[LAK on r2SCAN geometries] melt-quenched amorphous InGaZnO4 (quench rate 270 K/ps), O atom (bonded to 1 In and 3 Zn; 2.82 Å from the defect) at interstitial H (charge -1; as H on metal; nearest metals Zn at 1.7 Å, In at 1.9 Å, Ga at 2.9 Å, In at 3.1 Å and Ga at 3.5 Å) (remark: such values missed their lab check; a learned potential made the glass; usually not the lowest form at this charge; includes a lasting rearrangement of the glass): ¹⁷O C_Q = -1.31 MHz